Computed values

compound & space group & case & method & remark & result \\
\hline
Ca5TaN4F2 & Amm2 & - & r²SCAN & - & Ta 5d orbital occupancy per atom 2.9; occupied Ta 5d band center relative to the valence band maximum -4.31 eV; N 2p orbital occupancy per atom 4.6; occupied N 2p band center relative to the valence band maximum -3.35 eV; F 2p orbital occupancy per atom 5.8; occupied F 2p band center relative to the valence band maximum -7.92 eV \\
Ni$_5$Pd$_5$Pt$_2$ & C2/m & - & r²SCAN with spin–orbit coupling & - & magneto-crystalline anisotropy energy density K$_{MCA}$ 3.04 MJ/m³; E$_{MAE}$ 0.61 meV per magnetic atom; magnetocrystalline anisotropy field μ₀H_A 15 T; magnetic hardness parameter κ 3.90; theoretical maximum energy product 50 kJ/m³ \\
WFe$_3$Ir$_4$ & C2/m & - & r²SCAN with spin–orbit coupling & - & magneto-crystalline anisotropy energy density K$_{MCA}$ 1.68 MJ/m³; E$_{MAE}$ 0.38 meV per magnetic atom; magnetocrystalline anisotropy field μ₀H_A 13 T; magnetic hardness parameter κ 4.39; theoretical maximum energy product 22 kJ/m³ \\
FeRh9Pt2 & P4/mmm & - & r²SCAN with spin–orbit coupling & - & Fe orbital moment for magnetization along the c axis 0.043 μB; iron orbital moment m$_{orb}$ for S ∥ a 0.049 μB \\
P3121 Te(10-10) on P4/nmm BiOF(001) & - & - & r²SCAN+rVV10 with HSE06 band edges & this method missed its lab check & E$_c$(Te) - E$_c$(BiOF) -1.14 eV \\
FeAs$_4$ & C2/m & - & HSE06 with spin–orbit coupling & - & intrinsic σ/τ along the most conductive axis at 300 K 1.1e-05 ×10¹⁸ per Ω m s; intrinsic σ/τ along the most conductive axis at 600 K 0.023 ×10¹⁸ per Ω m s; intrinsic σ/τ along the most conductive axis at 900 K 0.40 ×10¹⁸ per Ω m s; second-largest principal value of intrinsic σ/τ at 300 K 2.3e-06 ×10¹⁸ per Ω m s; second-largest principal value of intrinsic σ/τ at 600 K 0.0045 ×10¹⁸ per Ω m s; second-largest principal value of intrinsic σ/τ at 900 K 0.076 ×10¹⁸ per Ω m s \\
HgCdO$_2$ & C2/m & Mn$_{Cd}$, in equilibrium with the phases into which the crystal would decompose & r²SCAN with HSE06 band edges & further charges may be stable; The perfect crystal gains by a distortion that a defect or a carrier set off in another calculation, so it is probably unstable at 0 K, and these numbers are for the undistorted form & formation energy with the Fermi level at midgap 0.35 eV \\
Mn2FeSnO6 & P1, no. 1 & - & r²SCAN with spin–orbit coupling & - & orbital magnetic moment of iron with spins along [1 0.93 0.61] 0.022 μB; orbital magnetic moment of iron with spins along [−0.29 −0.27 1] 0.023 μB \\
Mn$_2$Co$_3$Ge & Cmmm & - & r²SCAN with spin–orbit coupling & - & magneto-crystalline anisotropy energy density K$_{MCA}$ 0.097 MJ/m³; E$_{MAE}$ 0.0084 meV per magnetic atom \\
CaHfIr2Al & I-4m2 & - & r²SCAN & - & magnitude of C$_Q$(Hf) 906 MHz; highest pure quadrupole resonance frequency of hafnium 194 MHz; main component V$_{zz}$ of the EFG tensor at Ir -21.3 ×10²¹ V/m²; EFG asymmetry (Ir) 0.58; magnitude of C$_Q$(Ir) 421 MHz; highest pure quadrupole resonance frequency of iridium 222 MHz \\
rock-salt PbTe & Fm-3m & Pb vacancy & HSE & - & (2+/2-) thermodynamic transition level above the valence band edge 0.11 eV; (2+/2-) thermodynamic transition level below the conduction band edge 1.04 eV \\
BaFeRuP2 & I-4m2 & - & r²SCAN with spin–orbit coupling & - & magneto-crystalline anisotropy energy density K$_{MCA}$ 0.13 MJ/m³; E$_{MAE}$ 0.079 meV per magnetic atom \\
Ti$_4$Mn$_3$Ga & P4/mmm & - & r²SCAN & - & C$_{44}$ 71.8 GPa \\
BaAuZn2P & I4mm & - & r²SCAN & - & magnitude of C$_Q$(Au) 131 MHz; highest pure quadrupole resonance frequency of gold 65.7 MHz \\
amorphous HfAl2O5 & - & In on Hf's site & HSE & this method failed its lab check; a learned potential made the glass & standard deviation over sites of the -2/-3 transition level above the valence band edge 0.48 eV; standard deviation over sites of the -1/-3 transition level above the valence band edge 0.29 eV \\
Co3Ge2 & R-3m & neutral Ge vacancy, site 6c at 0 0 0.12, Ge-rich & r²SCAN & ends as Co on Ge's site, 4.3 Å from a vacancy of Co & energy of formation 1.96 eV \\